When the 99Ru Mössbauer spectrum of RuC4O4I2 (C2/c) is calculated with r2SCAN+rVV10, the isomer shift against Ru metal (Ru) is -0.09 mm/s, the quadrupole coupling (Ru) is -0.43 mm/s, the field gradient Vzz (Ru) is -5.60 ×10²¹ V/m² and the field gradient's asymmetry (Ru) is 0.31.

We ran r²SCAN on 99Ru Mössbauer spectroscopy of Ir3 Ru1 (Pm-3m) and found that its isomer shift against Ru metal (Ru) is -0.21 mm/s and its quadrupole coupling (Ru) is 0.00 mm/s.

We ran r²SCAN on 99Ru Mössbauer spectroscopy of Al1 Mo1 Ru2 (P4/mmm) and found that its isomer shift against Ru metal (Ru) is -0.16 mm/s, its quadrupole coupling (Ru) is 0.21 mm/s, its field gradient Vzz (Ru) is 2.73 ×10²¹ V/m² and its field gradient's asymmetry (Ru) is 0.00.

We ran r2SCAN+rVV10 on 99Ru Mössbauer spectroscopy of Ru1 Sb4 (C2/c) and found that its isomer shift against Ru metal (Ru) is -0.52 mm/s, its quadrupole coupling (Ru) is 0.24 mm/s, its field gradient Vzz (Ru) is 3.04 ×10²¹ V/m² and its field gradient's asymmetry (Ru) is 0.10.

We ran r²SCAN on 99Ru Mössbauer spectroscopy of Hf3 Ni2 Ru1 (P4/mmm) and found that its isomer shift against Ru metal (Ru) is -0.02 mm/s, its quadrupole coupling (Ru) is 0.10 mm/s, its field gradient Vzz (Ru) is 1.34 ×10²¹ V/m² and its field gradient's asymmetry (Ru) is 0.00.

When 99Ru Mössbauer spectroscopy of Mn1 Ru1 Sc1 (Imma) is calculated with r²SCAN, the isomer shift against Ru metal (Ru) is 0.14 mm/s, the quadrupole coupling (Ru) is -0.31 mm/s, the field gradient Vzz (Ru) is -4.05 ×10²¹ V/m² and the field gradient's asymmetry (Ru) is 0.43.

When the 99Ru Mössbauer spectrum of Zr3Ru4P4 (Immm) is calculated with r²SCAN, the isomer shift against Ru metal (Ru) is -0.43 mm/s, the quadrupole coupling (Ru) is 0.11 mm/s, the field gradient Vzz (Ru) is 1.44 ×10²¹ V/m² and the field gradient's asymmetry (Ru) is 1.

When 99Ru Mössbauer spectroscopy of Rh1 Ru1 (P-6m2) is calculated with r²SCAN, the isomer shift against Ru metal (Ru) is -0.03 mm/s, the quadrupole coupling (Ru) is 0.19 mm/s, the field gradient Vzz (Ru) is 2.47 ×10²¹ V/m² and the field gradient's asymmetry (Ru) is 0.00.

When 99Ru Mössbauer spectroscopy of Cr1 Ni1 Ru1 (P21/m) is calculated with r²SCAN, the isomer shift against Ru metal (Ru) is 0.06 mm/s, the quadrupole coupling (Ru) is 0.15 mm/s, the field gradient Vzz (Ru) is 1.87 ×10²¹ V/m² and the field gradient's asymmetry (Ru) is 0.19.

When 99Ru Mössbauer spectroscopy of Cu2 Hf3 Ru1 (P4/mmm) is calculated with r²SCAN, the isomer shift against Ru metal (Ru) is -0.01 mm/s, the quadrupole coupling (Ru) is -0.06 mm/s, the field gradient Vzz (Ru) is -0.74 ×10²¹ V/m² and the field gradient's asymmetry (Ru) is 0.00.

We ran r²SCAN on 99Ru Mössbauer spectroscopy of Fe1 O6 Ru1 Ti1 (P-31c) and found that its isomer shift against Ru metal (Ru) is 0.03 mm/s, its quadrupole coupling (Ru) is 0.07 mm/s, its field gradient Vzz (Ru) is 0.86 ×10²¹ V/m² and its field gradient's asymmetry (Ru) is 0.00.

We ran r²SCAN on the 99Ru Mössbauer spectrum of YScRuPd (F-43m) and found that its isomer shift against Ru metal (Ru) is -0.05 mm/s and its quadrupole coupling (Ru) is 0.00 mm/s.